{"compound": "Na2HCl", "space_group": "R-3m, rhombohedral", "system": "+1% biaxial strain parallel to (10-10)", "method": "GGA-PBEsol", "theoretical bandgap [eV]": 3.84}
{"compound": "ordered Mg0.5Zn0.5S0.5Se0.5", "space_group": "P3m1, trigonal", "system": "+1.6% uniaxial deformation along [0001], cell otherwise fixed", "method": "vdW-DF-C09", "theoretical bandgap [eV]": 1.95}
{"compound": "CuMn2SbSe4", "space_group": "Cm, monoclinic", "method": "GGA-PBEsol", "theoretical bandgap [eV]": 0.21}
{"compound": "bcc silicon", "experiment": "Si (α): band gap = 1.1 eV", "method": "r²SCAN", "theoretical bandgap [eV]": 0.00}
{"compound": "ordered Mg0.4Cd0.6Se0.2Te0.8", "space_group": "Cm, monoclinic", "method": "r²SCAN", "theoretical bandgap [eV]": 1.60}
{"compound": "NiSe", "space_group": "Fm-3m", "method": "GGA-PBE", "theoretical bandgap [eV]": 0.00}
{"compound": "ordered Hf0.4Zr0.2Ti0.4S2", "system": "two-dimensional crystal", "method": "revPBE", "theoretical bandgap [eV]": 0.65}
{"compound": "BaZn2PAs", "space_group": "P3m1, trigonal", "method": "HSE06@PBE", "theoretical bandgap [eV]": 1.09}
{"compound": "W2CSi", "space_group": "R-3m", "system": "on the lattice of Ta2CSi", "method": "GGA-PBE", "theoretical bandgap [eV]": 0.00}
{"compound": "Lu2TaNbO8", "space_group": "P2", "system": "+1.2% biaxial strain in the (010) plane", "method": "GGA-PBE", "theoretical bandgap [eV]": 3.54}
{"compound": "Bi2OS2", "system": "two-dimensional crystal", "method": "HSE06@PBE", "theoretical bandgap [eV]": 1.30}
{"compound": "ordered CdSe0.5Te0.5", "space_group": "P3m1, trigonal", "system": "-0.5% biaxial strain parallel to (11-20)", "method": "PBE+SOC", "remark": "doubtful: the gap is so narrow that the bands may be crossed or inverted", "theoretical bandgap [eV]": 0.04}
{"compound": "NaBiZr2O6", "space_group": "Amm2, orthorhombic", "method": "GW (G₀W₀@PBEsol)", "theoretical bandgap [eV]": 4.66}
{"compound": "Nb5As6", "space_group": "P63/mcm", "method": "LDA", "theoretical bandgap [eV]": 0.00}
{"compound": "Sn5Cd3O8", "space_group": "Cm, monoclinic", "system": "lattice parameters set to Sn5Ge3O8 values", "method": "LDA+U", "theoretical bandgap [eV]": 0.00}
{"compound": "ZnGe3O7", "space_group": "C2, monoclinic", "method": "HSE06@PBE", "theoretical bandgap [eV]": 4.21}
{"compound": "CuSb2GaTe5", "space_group": "P3m1, trigonal", "system": "+2.4% biaxial strain parallel to (0001)", "method": "PBE+D3(BJ)", "theoretical bandgap [eV]": 0.00}
{"compound": "ZrPtGe", "space_group": "F-43m, cubic", "method": "PBE0", "theoretical bandgap [eV]": 2.32}
{"compound": "magnesium titanate", "space_group": "I4/mcm, tetragonal", "experiment": "MgTiO3 (geikielite, R-3): band gap = 3.7 eV", "method": "HSE", "theoretical bandgap [eV]": 3.59}
{"compound": "10H-silicon carbide", "space_group": "P3m1, trigonal", "experiment": "SiC (6H, P63mc): band gap = 3.02 eV (indirect)", "method": "GLLB-SC", "theoretical bandgap [eV]": 3.35}
{"compound": "Ge3Si3P4As2", "system": "two-dimensional crystal", "method": "GGA-PBEsol", "theoretical bandgap [eV]": 1.55}
{"compound": "ordered TiTa0.5Nb0.5Se4", "space_group": "C2/m, monoclinic", "method": "revPBE", "theoretical bandgap [eV]": 0.00}
{"compound": "ordered In0.5Ga0.5AlSe3", "space_group": "R3, rhombohedral", "method": "revTPSS", "theoretical bandgap [eV]": 0.52}
{"compound": "WSiC2", "space_group": "P63mc, hexagonal", "system": "-1% biaxial strain parallel to (11-20)", "method": "GGA-PBE", "theoretical bandgap [eV]": 0.00}